formula; symmetry; method; remark; lowest optical-branch frequency at the BZ center (negative for an imaginary mode) [cm-1]
InGa2P2Sb; #44; SevenNet-0 (machine-learned potential); -; 50.61
Pd2Au8Ag; #12; EAM (force field); -; 57.79
Zr6GaBi2; #189; PET-OMat-S (machine-learned potential); -; 79.49
LuFeNO; P4/mmm; PET-OMat-S (machine-learned potential); -; 126.5
HgTl4S2; #2; PBEsol; doubtful: it relaxed to a cell whose proportions differ from the given one's by over 8%; 26.82
Pu2Pt; #62; MACE-MPA-0 (machine-learned potential); -; 30.03
ScRh2Si2; I4/mmm; PBEsol; -; 144.4
V4Mo3; #166; PBEsol; -; 171.4
Co3Cu4; I4mm; MEAM (force field); -; 75.39
CaMgAuAl; C2/m; MACE-MPA-0 (machine-learned potential); -; 60.33
BaRh2In; #194; PBEsol; -; 25.03
InGa2Al3P6; #5; PBEsol; -; 83.45
TaRu2Ge; #139; PET-OMAD-S (machine-learned potential); -; 135.4
TlHfS2Cl; #11; PBEsol; -; 26.72
Ti4In; #71; PBEsol; -; 71.92
Ti2NbZn; #139; PBEsol; -; 161.4
TiV2; #194; PBEsol; -; 39.59
Co3PdNi2; #187; EAM (force field); -; 57.33
BaAg2SiSe2Te2; C2; SevenNet-l3i5 (machine-learned potential); -; 21.04
ordered Sc2S0.5Te2.5; #12; PBEsol; -; 57.29
Sc2CuGa2; #127; PET-OMat-S (machine-learned potential); -; 37.77
CrFeSi; #216; PBEsol; -; 274.4
Zr4GeC2As; P-6m2; PBEsol; -; 90.60
MnAuO3; P21/m; PBEsol; not the ground state; 106.5
La5Zn4Al; #123; PBEsol; -; 41.80
Hf2Pt2S3Se5; #8; PET-OMat-S+D3(BJ) (machine-learned potential); -; 58.83
La5Ag4; #12; PBEsol; -; 32.15
CaMgIn; #62; MACE-MPA-0 (machine-learned potential); -; 47.32
RuRh8; #139; PET-OMat-S (machine-learned potential); -; 136.9
Pd3AgZn; C2/m; PET-MAD-S 1.6 (machine-learned potential); -; 62.30
Fr2AsOF5; #107; PET-MAD-S 1.6 (machine-learned potential); -; 37.32
Sr6N2OF3; #12; PBEsol; -; 93.90